HSE gives P on Si's site next to P on Si's site in β-Si3N4 in P63/m (net spin 0 μB at charge +2 and 1 μB at charge +1) (remark: one charge is never the lowest (negative U); the pair isn't bound at some charges; such barriers missed their lab check, and real ones can be far lower) a classical capture barrier from the configuration-coordinate curves (hole capture at charge +1) of 0.35 eV and a Marcus capture barrier (hole capture at charge +1) of 0.59 eV.